[rev-vdW-DF2] h-boron nitride, biaxially strained by +1.5% in the (0001) plane, cell otherwise fixed: energy relative to the unstrained cell = 12.81 meV/atom, mean in-plane stress, positive in tension = 15.10 GPa